Calculated properties

Task: estimate the r2SCAN shifted to the HSE06 gap + SOC result for Na3LaY2Te6 (space group C2/m).
Answer: computed onset above band gap 0.95 eV, onset of direct absorption at 10 per μm 2.73 eV, direct absorption at 589 nm 0.00 per μm and efficiency of an ideal solar cell 0.5 μm thick by direct absorption 6.7 %